Calculated properties

ωB97M-V/SMD//B3LYP-D4 run on H3PO4-promoted hydrolysis of the Si-O linkage of SiH3-OH in water, 3 further explicit waters, etchant at 1 mol/L, associative path (remark: this method missed its lab check) finished: gas-phase electronic term ΔE‡_gas of the Gibbs energy of activation at 25 °C = -8.0 kJ mol⁻¹, ΔΔG‡_solv (continuum model, 25 °C) = 9.3 kJ mol⁻¹, ΔZPVE term in ΔG‡ (25 °C) = 11.0 kJ mol⁻¹, thermal enthalpy term ΔH‡_therm of the Gibbs energy of activation at 25 °C = 0.1 kJ mol⁻¹, ΔG‡ − ΔH‡ at 25 °C (entropic term, −TΔS‡) = 44.7 kJ mol⁻¹
ωB97M-V/SMD//B3LYP-D4 run on aqueous oxidation of the Ge-Ge bond of Ge(OH)2-Ge on an edge of a ten-atom cage cut from germanium and capped with H, as on a (100) face (a cluster model of germanium) by H2O2, 3 further explicit waters, etchant at 1 mol/L, one-step oxidation (remark: this method missed its lab check; ωB97M-V's barriers for Ge and SiGe are far above those from measured etch rates) finished: gas-phase electronic term ΔE‡_gas of the Gibbs energy of activation at 25 °C = -1.0 kJ mol⁻¹, ΔΔG‡_solv (continuum model, 25 °C) = 73.8 kJ mol⁻¹, ΔZPVE term in ΔG‡ (25 °C) = -0.3 kJ mol⁻¹, thermal enthalpy term ΔH‡_therm of the Gibbs energy of activation at 25 °C = -2.1 kJ mol⁻¹, ΔG‡ − ΔH‡ at 25 °C (entropic term, −TΔS‡) = 60.6 kJ mol⁻¹
ωB97M-V/SMD//B3LYP-D4 run on Zn–O cleavage by HCl(aq) in Zn(OH)(H2O)2–OZn(OH)(H2O)2 (In, Ga, Zn or Sn oxide model cluster, e.g. for IGZO or ITO), 3 further explicit waters, etchant at 1 mol/L, its parts already together, a path on which the metal first binds the new group (remark: this method missed its lab check; the metal has fewer neighbors than in many solids, so may react far more easily than its film; the metal may hold too few waters; ωB97M-V's barriers on metals are below measured ones; forms with a further bridge, which can be much lower, were left out) finished: gas-phase electronic term ΔE‡_gas of the Gibbs energy of activation at 25 °C = 17.1 kJ mol⁻¹, ΔΔG‡_solv (continuum model, 25 °C) = 18.5 kJ mol⁻¹, ΔZPVE term in ΔG‡ (25 °C) = 2.8 kJ mol⁻¹, thermal enthalpy term ΔH‡_therm of the Gibbs energy of activation at 25 °C = -3.8 kJ mol⁻¹, ΔG‡ − ΔH‡ at 25 °C (entropic term, −TΔS‡) = 7.7 kJ mol⁻¹
ωB97M-V/SMD//B3LYP-D4 run on hydrolysis of the Hf–O bond in the HfO2 cluster model Hf(OH)3-OHf(OH)3 by H2O in aqueous solution, 6 further explicit waters, in pure water, hydrolysis (remark: this method missed its lab check; the metal has fewer neighbors than in many solids, so may react far more easily than its film; the metal may hold too few waters; ωB97M-V's barriers on metals are below measured ones; forms with a further bridge, which can be much lower, were left out) finished: gas-phase electronic term ΔE‡_gas of the Gibbs energy of activation at 25 °C = 28.3 kJ mol⁻¹, ΔΔG‡_solv (continuum model, 25 °C) = 19.2 kJ mol⁻¹, ΔZPVE term in ΔG‡ (25 °C) = 1.0 kJ mol⁻¹, thermal enthalpy term ΔH‡_therm of the Gibbs energy of activation at 25 °C = -1.8 kJ mol⁻¹, ΔG‡ − ΔH‡ at 25 °C (entropic term, −TΔS‡) = 2.9 kJ mol⁻¹